Computed values

Compound & System & Theory & Remark & Result \\
\hline
amorphous gallium zinc oxide with an atomic Ga:Zn ratio of 5:1 & Ga atom (bonded to 5 O; 3.73 Å from the defect) at an O vacancy holding one H (charge +1; as H on metal; the missing O was bonded to 3 Ga; nearest metals Ga at 1.8 Å, Ga at 1.8 Å, Ga at 2.0 Å, Zn at 2.9 Å and Ga at 3.0 Å) & HSE06 on r2SCAN geometries & such values missed their lab check; a learned potential made the glass & quadrupole coupling C_Q of ⁷¹Ga -18.1 MHz \\
a-Ga2O3 & Ga atom (bonded to 4 O and 1 H; to 5 O without the defect; 1.74 Å from the defect) at an O vacancy holding two H (charge 0; as two H on metals; the missing O was bonded to 3 Ga; nearest metals Ga at 1.6 Å, Ga at 2.0 Å, Ga at 2.1 Å, Ga at 3.0 Å and Ga at 3.6 Å) & HSE06 on r2SCAN geometries & such values missed their lab check; a learned potential made the glass & quadrupole coupling C_Q of ⁷¹Ga -8.9 MHz \\
amorphous indium gallium oxide with an atomic In:Ga ratio of 1:2 & Ga atom (bonded to 4 O; 3.10 Å from the defect) at interstitial H (charge +1; as a hydroxyl; nearest metals Ga at 2.5 Å, In at 2.6 Å, Ga at 2.6 Å, In at 2.7 Å and In at 2.9 Å) & HSE06 on r2SCAN geometries & such values missed their lab check; a learned potential made the glass & quadrupole coupling C_Q of ⁷¹Ga -22.9 MHz \\
amorphous gallium zinc oxide with an atomic Ga:Zn ratio of 2:1 & Ga atom (bonded to 4 O at 1.80 to 1.94 Å), melt-quench model no. 6, without defects & LAK on r2SCAN geometries & such values missed their lab check; a learned potential made the glass & quadrupole coupling C_Q of ⁷¹Ga 20.8 MHz \\
amorphous 1:4:1 indium-gallium-zinc oxide & Ga atom (bonded to 5 O at 1.87 to 2.20 Å), melt-quench model no. 8, without defects & r2SCAN with semicore states & such values missed their lab check; a learned potential made the glass & quadrupole coupling C_Q of ⁷¹Ga 23.5 MHz \\
amorphous gallium zinc oxide with an atomic Ga:Zn ratio of 1:1 & Ga atom (with a share of the trapped electrons; neighbours O at 1.84, 1.89 and 1.94 Å; nearest metal Ga at 2.47 Å; 4.33 Å from the defect) at interstitial H (charge -1; as a hydroxyl; nearest metals Zn at 2.4 Å, Zn at 2.5 Å, Ga at 2.6 Å, Zn at 2.7 Å and Ga at 2.9 Å) & LAK on r2SCAN geometries & such values missed their lab check; a learned potential made the glass; metals trap two of the electrons & quadrupole coupling C_Q of ⁷¹Ga 25.4 MHz; field-gradient asymmetry η 0.64 \\
amorphous In-Ga oxide (In:Ga = 1:1) & Ga atom (bonded to 4 O; 3.77 Å from the defect) at an O vacancy (charge 0; the missing O was bonded to 1 In and 2 Ga; nearest metals In at 1.3 Å, Ga at 1.6 Å, In at 3.5 Å, Ga at 3.5 Å and Ga at 3.5 Å) & r2SCAN meta-GGA & such values missed their lab check; a learned potential made the glass; includes a lasting rearrangement of the glass & quadrupole coupling C_Q of ⁷¹Ga 9.5 MHz; field-gradient asymmetry η 0.75 \\
amorphous gallium zinc oxide with an atomic Ga:Zn ratio of 1:2 & Ga atom (with a share of the trapped electrons; neighbours O at 1.86, 1.87 and 1.89 Å; nearest metal Ga at 2.62 Å; 1.69 Å from the defect) at an O vacancy (charge 0; the missing O was bonded to 3 Ga and 1 Zn; nearest metals Ga at 1.6 Å, Ga at 1.7 Å, Ga at 2.1 Å, Zn at 2.4 Å and Ga at 3.1 Å) & r2SCAN meta-GGA & such values missed their lab check; a learned potential made the glass & quadrupole coupling C_Q of ⁷¹Ga 10.1 MHz; field-gradient asymmetry η 0.64 \\
amorphous indium gallium oxide with an atomic In:Ga ratio of 1:5 & Ga atom (bonded to 5 O at 1.90 to 2.03 Å) (the higher in coupling of 2 such), melt-quench model no. 3, without defects & LAK on r2SCAN geometries & such values missed their lab check; a learned potential made the glass & quadrupole coupling C_Q of ⁷¹Ga -14.8 MHz \\
amorphous In-Ga-Zn oxide (In:Ga:Zn = 2:1:3) & Ga atom (bonded to 4 O; 2.97 Å from the defect) at an O vacancy holding one H (charge +1; as H on metal; the missing O was bonded to 2 In and 1 Ga; nearest metals In at 2.1 Å, In at 2.3 Å, Ga at 2.7 Å, Zn at 3.0 Å and Ga at 3.2 Å) & HSE06 on r2SCAN geometries & such values missed their lab check; a learned potential made the glass; includes a lasting rearrangement of the glass & quadrupole coupling C_Q of ⁷¹Ga 10.8 MHz \\
amorphous 2:3:1 indium-gallium-zinc oxide & Ga atom (bonded to 5 O; 2.54 Å from the defect) at an O vacancy holding one H (charge +1; as H on metal; the missing O was bonded to 2 In and 2 Ga; nearest metals Ga at 1.9 Å, In at 2.3 Å, Ga at 2.5 Å, In at 2.8 Å and Ga at 3.6 Å) & LAK on r2SCAN geometries & such values missed their lab check; a learned potential made the glass & quadrupole coupling C_Q of ⁷¹Ga 24.0 MHz \\
amorphous 1:2:1 indium-gallium-zinc oxide & Ga atom (bonded to 5 O; 3.39 Å from the defect) at an O vacancy holding one H (charge -1; as H on metal; the missing O was bonded to 1 In and 2 Ga; nearest metals Ga at 1.7 Å, Ga at 2.1 Å, Ga at 2.5 Å, In at 3.2 Å and In at 3.4 Å) & LAK on r2SCAN geometries & such values missed their lab check; a learned potential made the glass; metals trap two of the electrons, and in HSE06 such forms are almost never as stable as charge +1; includes a lasting rearrangement of the glass & quadrupole coupling C_Q of ⁷¹Ga -17.0 MHz \\
amorphous 1:3:2 indium-gallium-zinc oxide & Ga atom (bonded to 4 O; 3.91 Å from the defect) at an O vacancy (charge 0; the missing O was bonded to 2 Ga and 2 Zn; nearest metals Zn at 1.5 Å, Ga at 1.5 Å, Zn at 2.3 Å, Ga at 2.3 Å and Ga at 3.5 Å) & HSE06 on r2SCAN geometries & such values missed their lab check; a learned potential made the glass & quadrupole coupling C_Q of ⁷¹Ga -3.1 MHz \\
InGaZnO4 quenched into the amorphous state at 3 K ps⁻¹ & Ga atom (bonded to 4 O; 3.27 Å from the defect) at an O vacancy with one H 4.4 Å away (charge +1; as H on metal; the missing O was bonded to 2 Ga and 1 Zn; the metals nearest to the vacant site are Ga at 1.8 Å, Ga at 2.0 Å, Zn at 2.7 Å, Zn at 2.9 Å and Zn at 3.2 Å) & r2SCAN meta-GGA & such values missed their lab check; a learned potential made the glass & quadrupole coupling C_Q of ⁷¹Ga 14.7 MHz; field-gradient asymmetry η 0.87 \\
amorphous indium gallium oxide with an atomic In:Ga ratio of 3:1 & Ga atom (bonded to 4 O at 1.82 to 1.89 Å) (the higher in coupling of 2 such), melt-quench model no. 6, without defects & LAK on r2SCAN geometries & such values missed their lab check; a learned potential made the glass; the sign means little, as η is near 1 & quadrupole coupling C_Q of ⁷¹Ga 25.1 MHz \\
amorphous 3:2:1 indium-gallium-zinc oxide & Ga atom (with a share of the trapped electrons; neighbours O at 1.94, 2.00, 2.05 and 2.10 Å; nearest metal In at 2.64 Å; 1.66 Å from the defect) at an O vacancy with one H 2.9 Å away (charge -1; as H on metal; the missing O was bonded to 1 In, 1 Ga and 2 Zn; the metals nearest to the vacant site are Ga at 1.7 Å, In at 1.9 Å, Zn at 2.2 Å, Zn at 2.3 Å and In at 3.6 Å) & HSE06 on r2SCAN geometries & such values missed their lab check; a learned potential made the glass; it may ionize in a larger cell; metals trap two of the electrons, and in HSE06 such forms are almost never as stable as charge +1 & quadrupole coupling C_Q of ⁷¹Ga -12.3 MHz; field-gradient asymmetry η 0.37 \\